Simulation summary

| Compound | System | Functional | Remark | Result |
|---|---|---|---|---|
| V_O in the a-SiO2/Ru(0001) stack (two Ru(0001) electrodes, O excess of 1.1 nm⁻²) | 10.3 Å from the electrode's outer plane at interface 2, in the amorphous SiO2, at a site bonded to 2 Si, 10.5×10¹³ per cm² | HSE06 | one site in one model; run without spin; not checked against measurements | defect formation energy at the electrode Fermi level, referenced to O2 molecules 5.63 eV; O scavenging energy, site to electrode interstitial (negative if favorable) 6.79 eV; energy to move O from this site to the nearer interface (negative if favorable) 2.77 eV |
| an O vacancy in a stack of amorphous Ta2O5 between TiN(001) electrodes with 5.2 more O per nm² | 8.6 Å from the electrode's outer plane at interface 1, in the amorphous Ta2O5, at a site bonded to 3 Ta, 8.6×10¹³ per cm² | r²SCAN | one site in one model; includes a wider rearrangement of the stack; a lone defect's would differ; not checked against measurements | defect formation energy at the electrode Fermi level, referenced to O2 molecules 4.17 eV; ΔE_scav for this O taking an inner N site of the electrode, with the N displaced towards or into the interface, negative if favorable 4.34 eV; gettering energy of this site's O at pre-existing N vacancies in the electrode (negative = favorable) -0.55 eV; energy to move O from this site to the nearer interface (negative if favorable) 2.68 eV |
| H replacing O in the TiN(001)/m-HfO2(010)/TiN(001) stack with 7.5 additional O per square nanometre | 2.0 Å from the electrode's outer plane at interface 1, at a site bonded to 1 Hf + 1 Ti, 9.4×10¹³ per cm² | GGA-PBEsol | one site in one model; the defect moves or rebonds away from this site; includes a wider rearrangement of the stack; its own relaxation would lower it; not checked against measurements | ΔEf at the gate-electrode Fermi level, H2 and O2 molecules as references 1.32 eV |
| interstitial N in a stack of orthorhombic Hf0.5Zr0.5O2 between TiN(111) electrodes with 5.6 more O per nm² | 1.4 Å from the electrode's outer plane at interface 2, 6.3×10¹³ per cm² | LAK | one site in one model; the defect moves or rebonds away from this site; not checked against measurements | defect formation energy at the electrode Fermi level, referenced to N2 molecules -1.29 eV |
| interstitial H in a stack of orthorhombic Hf0.5Zr0.5O2 between W(001) electrodes with 6.0 more O per nm² | in the electrode's outer plane at interface 1, 7.5×10¹³ per cm² | HSE06 | one site in one model; not checked against measurements | defect formation energy at the electrode Fermi level, referenced to H2 molecules -0.32 eV |
| interstitial oxygen in a stack of amorphous HfO2 sandwiched between W(110) electrodes | 3.4 Å inside the electrode from interface 1, 8.8×10¹³ per cm² | LAK | one site in one model; includes a wider rearrangement of the stack; not checked against measurements | defect formation energy at the electrode Fermi level, referenced to O2 molecules 0.66 eV |
| F on O's site in a stack of amorphous ZrO2 between Pt(111) electrodes | 2.4 Å from the electrode's outer plane at interface 1, at a site bonded to 1 Pt + 3 Zr, 9.9×10¹³ per cm² | LAK | one site in one model; includes a wider rearrangement of the stack; run without spin; not checked against measurements | ΔEf at the gate-electrode Fermi level, F2 and O2 molecules as references -1.19 eV |
| interstitial boron in a stack of amorphous Al2O3 sandwiched between Mo(110) electrodes | 1.6 Å from the electrode's outer plane at interface 1, 8.9×10¹³ per cm² | HSE06 | one site in one model; includes a wider rearrangement of the stack; not checked against measurements | formation energy at the electrode's Fermi level (against α-rhombohedral B) 0.07 eV |